Nb$_2$VMn$_3$ in P4/mmm, tetragonal, +1% biaxial strain in the (110) plane; DFT (r2SCAN); lowest Γ-point phonon frequency excluding acoustic modes (imaginary reported as negative): 103.4 cm^-1
Sc$_2$HfN$_3$ in I4/mmm, tetragonal; DFT-PBEsol; DOS near E$_F$ (about ±0.2 eV): 0.173 states/eV per atom; Hill shear modulus: 183.1 GPa; aggregate Young's modulus Y (VRH): 437.6 GPa; c$_{11}$: 473.8 GPa; c$_{12}$: 134.8 GPa; c$_{13}$: 105.2 GPa